Computed values

According to DFT (r2SCAN), Rh4InS8 (F-43m) has a mean Bader charge (In) of 1.29 e, a mean Bader charge (Rh) of 0.63 e and a mean Bader charge (S) of -0.48 e. At the DFT (r2SCAN) level, YAg7Al5 (Imm2) shows a mean Bader charge (Y) of 1.71 e, a mean Bader charge (Ag) of -0.83 e and a mean Bader charge (Al) of 0.81 e. At the DFT (r2SCAN) level, In5NbTi4 (P4/mmm) shows a mean Bader charge (Ti) of 0.85 e, a mean Bader charge (Nb) of 0.44 e and a mean Bader charge (In) of -0.76 e. According to DFT (r2SCAN), Ti3AlN4 (Pm-3m) has a mean Bader charge (Al) of 2.52 e, a mean Bader charge (Ti) of 1.85 e and a mean Bader charge (N) of -2.02 e.